Calculated properties

We ran rev-vdW-DF2 on the CH2CHCCH2O* + O* → CHCHCCH2O* + OH* step on the (10-11) surface of Ru and found that its C–H distance in the transition state, breaking bond is 1.47 Å, its TS H···O distance (bond formation) is 1.27 Å, its ν_imag of the transition state (magnitude, slab frozen) is 1541 cm⁻¹, its q_Bader(ads) at the TS is -1.70 e and its zero-point energy correction to the forward activation energy is -0.13 eV.

We ran optB88-vdW//r2SCAN+rVV10 on (2,4-dimethylpentadienyl)(ethylcyclopentadienyl)ruthenium adsorbed on a full inhibitor layer of bis(dimethylamino)dimethylsilane (bound by SiMe2(NMe2)2 + H* → SiC4H12N* + C2H7N; 0.7 per nm²) on methylated amorphous SiO2 (a model of SiOCH), with 2.8 Si-CH3 and 1.4 OH per nm² (1.45 nm² cell) (remark: not checked against measurements; one patch of a glass that a learned potential made; the slab may have a lower form) and found that its adsorption energy of the intact molecule, negative when bound is -0.97 eV.

We ran ωB97M-V without VV10//ωB97X-D3(BJ) on gaseous TiBr (name: titanium monobromide) and found that its dipole moment μ is 4.56 D.

When a pair of neutral Kr and Ir atoms in vacuum (lowest electronic state found, head-on collision, vs. center-of-mass energy) is calculated with scalar-relativistic CCSD(T) (remark: not checked against measurements), the r_min(E = 300 eV) is 0.942 Å, the r_min(E = 1000 eV) is 0.696 Å and the r_min(E = 3000 eV) is 0.512 Å.

When the monoclinic P21/c phase of ZrO2 with 6.25% of its cations replaced by La, one adjacent cation plane after another along the c axis of the polar phase, and 1.56% of its O atoms removed for charge neutrality (fully relaxed Zr30La2O63 supercell) is calculated with r2SCAN meta-GGA (remark: not checked against measurements), the calculated bandgap energy (counting any defect levels) is 4.00 eV.

We ran DFT (PBEsol) on the K_{i} defect in β-Si3N4 (in the most stable geometry along its diffusion pathway) (remark: not checked against measurements) and found that its lowest of the three principal elastic dipole components, charge +1, Fermi level pinned to the VBM (positive = lattice dilation) is -2.2 eV, its elastic dipole tensor, middle principal component, q = +1, EF at VBM, positive if the defect expands the lattice is 12.4 eV and its largest eigenvalue of the defect force-dipole tensor at charge +1, with the Fermi level at the valence band edge (positive when the defect expands the lattice) is 12.4 eV.

When the reaction AsH3(g) → AsH2* + H* (dissociative adsorption; AsH2 goes to the Si atom and H to the Ge atom) at the two atoms of one dimer (bare Si and bare Ge) on clean Si0.75Ge0.25(001)-(2×1) surface of a layer commensurate with the silicon lattice (−1.0% in-plane strain) (periodic surface cell, 2.36 nm²) is calculated with r2SCAN+rVV10 (remark: not checked against measurements; one random arrangement of the alloy), the adsorption energy before reaction (negative if bound) is -1.01 eV and the energy of the product relative to the separated reactants is -2.03 eV.

When self-trapped holes (a peroxide at charge +2) in amorphous Ga-Zn oxide (Ga:Zn = 5:1) (on atoms within a few Å of an O site at the top of the valence band, originally bonded to Ga at 1.81 Å, Zn at 1.88 Å, Zn at 1.96 Å) is calculated with DD-PBE0 (remark: a learned potential made the glass; not checked against measurements, and a related check on crystals missed; one site in one model), the charge-state transition level (2+/0) under the CBM is 3.32 eV and the charge-state transition level (2+/0) referenced to the VBM is 1.36 eV.

We ran HISS on interstitial F in amorphous In-Zn-O with an In/Zn atomic ratio of 1/2 (site mean, EF set to the CBM, μ = ½E(F2)) (remark: a learned potential made the glass; not checked against measurements) and found that its energy required to form the defect in charge state -1 is -3.57 eV.

When Mo(HF)(NH)F3* on the Mo/N-terminated β-Mo2N(001) surface is calculated with rev-vdW-DF2, the N–H bond length in the adsorbate is 1.02 Å.

When the reaction Al(N(CH3)2)2(iPr-amd)* → Al(N(CH3)2)(iPr-amd)* + N(CH3)2* on Al/Ni-terminated NiAl(110) (iPr-amd: N,N'-diisopropylacetamidinate) is calculated with optB88-vdW//rev-vdW-DF2 (remark: the same calculation in rev-vdW-DF2 missed its lab check), the activation energy from the adsorbed reactant is 0.31 eV and the transition-state energy referenced to the vapor-phase reactant is -1.85 eV.

We ran r2SCAN meta-GGA on an In atom (bonded to 6 O at 2.10 to 2.29 Å) in a-InGaZnO (In:Ga:Zn = 2:2:1) (sample 3, generated by quenching, no defect introduced) (remark: such values missed their lab check, which had only other elements; a learned potential made the glass; the sign means little, as η is near 1) and found that its ¹¹⁵In NQCC (C_Q) is 149 MHz and its EFG asymmetry parameter η is 0.93.

We ran rev-vdW-DF2 on cleavage of hydrogen from surface-bound COOH, with CO2 and H both staying adsorbed, on Al3Ti(110) terminated by aluminum (remark: not checked against measurements) and found that its reaction energy at infinite separation of the adsorbed species is -0.42 eV.

We ran r2SCAN+rVV10//rev-vdW-DF2 on cyclo[C(CH2CH3)CH2CH2CH2CH2] on Ru/Si-terminated CsCl-type RuSi(110) (remark: the same calculation in rev-vdW-DF2 missed its lab check) and found that its formation energy referenced to gas-phase CH4 and H2 is 5.46 eV.

We ran DFT (PBEsol) on the band of the bend of OH bonded to Al (mixed with the Al-O stretch of OH bonded to Al; torsion of OH2 bonded to Al; the lower in wavenumber of 2 such; 7 modes per cell) on AlN(0001), with OH on three in four of the top Al atoms and H2O on the rest (1.0 nm² cell) (remark: the slab has an unscreened polarization field) and found that its intensity-weighted mean harmonic frequency is 792 cm⁻¹.

We ran r2SCAN+rVV10 on the band of the Si-P stretch of PH2 bonded to Si (mixed with the motion of the slab's own bonds; one mode per cell) at the reacting site after the step PH3(g) → PH2* + H* (at the two atoms of one dimer (bare Si and bare Ge)) on Si(001)-2×1 surface without adsorbates (supercell cross-section 2.4 nm²) (remark: not checked against measurements; this method's intensities are noisy on Si and Ge, and weak ones by twofold or more; the product may have lower forms) and found that its infrared intensity per cell for polarization perpendicular to the surface is 2.3 km/mol.